DFT results

Calculations on boron incorporated on the gallium sublattice complexed with a nitrogen-site vacancy in hexagonal gallium mononitride (Cs geometry, charge q = +3) with PBEsol at r2SCAN's lattice yield an average distance between the defect B atom and 3 neighboring N atoms of 1.526 Å.
With r2SCAN, we obtain for boron incorporated on the aluminum sublattice complexed with sulfur incorporated on the nitrogen sublattice in w-aluminium nitride (Cs geometry, charge q = -1) a ⟨d(B–N)⟩ (defect B, 3 neighbors, 72-site cell, 1 k-point) of 1.692 Å and a total spin magnetic moment of 0 μ_B.